DFT results

When stannite copper cadmium germanium selenide (I-42m, tetragonal) (+1.2% uniaxial strain along [110]) is calculated with r2SCAN, the energy relative to the unstrained cell is 0.694 meV/atom and the uniaxial stress, positive in tension is 0.854 GPa.

We ran GW (G0W0@HSE06) on ScBiO4 (Cmmm, orthorhombic) (+0.5% biaxial strain in the (010) plane) and found that its calculated band gap is 2.30 eV.

We ran r2SCAN on RuRhCo6 (Pmm2) (-1% biaxial strain in the (001) plane) and found that its density of states within about 0.2 eV of the Fermi level is 0.939 states/eV per atom, its spin polarisation near the Fermi level is -32.29 % and its largest spin moment on one atom is 1.878 μB.

When ZrNiCuIn (F-43m, cubic) is calculated with PBEsol, the volume is 15.5 Å³ per atom.